DFT results

| Crystal | Space group | Functional | K_0 [GPa] |
|---|---|---|---|
| AgGaPd4 | No. 12 | r²SCAN | 153 |